Simulation summary

When Ge3Si7 (Imm2) (+1.6% biaxial strain in the (001) plane, other dimensions held) is calculated with PBEsol (remark: doubtful: the gap is so narrow that the bands may be inverted), the electron band mass is 0.23 m_0.
When Ga4TeSe3 (P3m1) (-2.25% uniaxial strain along [1-100], other dimensions held) is calculated with PBE+D3(BJ), the average nearest-neighbor distance ⟨d_NN⟩ is 2.480 Å, the distance from gallium to the closest atom in its first coordination shell is 2.439 Å and the maximum first-shell bond length around gallium is 2.612 Å.
When Zr4S3Se5 (P3m1, #156) is calculated with PBE (remark: doubtful: it includes the strain energy of another functional's geometry), the formation energy from the elements is -1.42 eV per atom.
We ran r2SCAN on Tl2SnCl6 (Fm-3m) (-3.6% biaxial strain in the (001) plane, other dimensions held) and found that its average nearest-neighbor distance ⟨d_NN⟩ is 2.650 Å, its distance from chlorine to the closest atom in its first coordination shell is 2.424 Å and its maximum first-shell bond length around chlorine is 2.446 Å.
When CuBiSeCl2 (Cmcm, #63) (+2.4% biaxial (001) strain at constant perpendicular cell length) is calculated with rev-vdW-DF2 (remark: doubtful), the mean biaxial stress (tension positive) is 1.695 GPa.
When CdHg3S2Se2 (P3m1, #156) is calculated with Stillinger-Weber (force field), the lowest ω_opt(Γ) (< 0 if imaginary) is 36.06 1/cm.
When LiIrZn2 (Fm-3m, #225) is calculated with PBE+SOC, the density of electronic states g(E) within roughly 0.2 eV on either side of the Fermi level is 0.312 states/eV per atom and the mean Fermi speed is 7.750 10⁵ m/s.
When ZrFe6Ge6 (P6/mmm, #191) (AFM, alternating (0001) planes) is calculated with LDA (remark: doubtful: it includes the strain energy of another functional's geometry), the relative energy vs. the run started from ferromagnetic order is -37.45 meV per Fe atom.
When K2PdBr4 (P4/mmm, #123) is calculated with PBEsol (remark: doubtful), the static dielectric constant is 5.8.
When SrSnHfZrO6 (R3m, #160) (-1% equibiaxial strain in (0001)) is calculated with PBE, the calculated E_gap is 3.26 eV.
When Ti4Pt3NiGe4 (R3m) is calculated with MACE-MPA-0 (machine-learned potential), the mean atomic volume is 17.4 Å³/atom.
When CdPbSSe (P3m1, #156) is calculated with PBEsol (remark: doubtful), the electron band mass is 0.23 m_0.